Calculated properties

O adatom on the Rh(111) surface with an initial O areal density of 6.0 nm⁻² (supercell area of 1.01 nm²) was studied in rev-vdW-DF2 (remark: this method missed its lab check on clean surfaces), where its formation energy ΔEf with respect to gaseous H2O and H2 equals 0.76 eV and its adsorption energy difference from the bare surface (positive if weaker) equals 0.55 eV.
cyclo[C(C(C)(CH))CHCHC(CH2)CHCH](ads) on Ru(0001) was studied in RPBE//rev-vdW-DF2 (remark: the same calculation in rev-vdW-DF2 missed its lab check), where its formation energy ΔEf with respect to gaseous CH4 and H2 equals 12.48 eV.
Within HSE06 (relaxed in HSE06), substitutional F at the O site in low-density amorphous InGaZnO4 (ρ = 4.75 g/cm³) (nearest neighbors of the original O atom: Ga (1.88 Å), In (2.10 Å), In (2.22 Å), Zn (2.47 Å), EF = EC, vs. ½F2 and ½O2) (remark: a learned potential made the glass; not checked against measurements; one site in one model; may include the glass's own relaxation) is found to have a ΔEf (charge +1) of -0.50 eV and a ΔEf (charge -1) of 0.15 eV.
Within RPBE//rev-vdW-DF2, adsorbed CF3 on Mo(110) (remark: the same calculation in rev-vdW-DF2 missed its lab check) is found to have a formation energy relative to HF(g), CH4(g) and H2(g) of 2.85 eV.